DFT results

Task: estimate the PBEsol result for randomly distributed substitutional Ta on Al sites in aluminum (space group Fm-3m, #225) (N_defects/N_sites = 5.8/100).
Answer: typical nearest-neighbor distance d(Ta–Ta) 3.49 Å, typical nearest-neighbor distance from Ta to Al 2.79 Å and typical nearest-neighbor distance d(Al–Al) 2.80 Å